Simulation summary

When the Cu_i–Si_Hf center in monoclinic hafnium oxide [P2_1/c] (charge 0, spin 1/2, about C1 symmetry, nucleus: O with 1 Si at 1.64 Å and 2 Hf at 2.10 to 2.17 Å, 3.36 Å from the atom with the most spin) is calculated with DD-PBE0 on HSE06 geometries, the ¹⁷O Fermi contact term is -32.6 MHz, the uniaxial hyperfine constant b of the oxygen-17 nucleus (A∥ = a + 2b) is -6.30 MHz, the ¹⁷O C_Q is -2.77 MHz and the Voronoi atomic spin population ρ is 0.037 electrons.
We ran harmonic transition-state theory on optB88-vdW//rev-vdW-DF2 on the reaction SiH3CH3* → CH3* + SiH3* on Si-terminated tetragonal MoSi2(112) precovered with 5.6 I per nm² (surface cell area 1.24 nm²) (remark: the same calculation in rev-vdW-DF2 missed its lab check on clean surfaces' barriers; the barrier may be far too high, as the path may not begin at the reactant's lowest pose; the surface itself rearranges; the layer rearranges into a higher form than its reference, and a lower one may exist; the search may have missed a lower arrangement of the layer) and found that its log10 γ (reaction probability per gas-phase collision with the surface, no blocking by the layer, 300 °C) is -21.7.
When the reaction BH3* → BH2* + H* on Rh(211) precovered with 10.3 B per nm² (1.07 nm² cell) is calculated with optB88-vdW//rev-vdW-DF2 (remark: not checked against measurements), the surface reaction energy ΔE, each adsorbate in its own cell is -0.40 eV.
When a Ga atom (bonded to 6 O at 1.88 to 2.10 Å) in amorphous ternary oxide containing indium and gallium in a mole ratio of 1 to 5 (quenched sample no. 4, free of defects) is calculated with DFT-r2SCAN (remark: such values missed their lab check; a learned potential made the glass), the ⁷¹Ga C_Q is 10.8 MHz and the EFG tensor asymmetry is 0.39.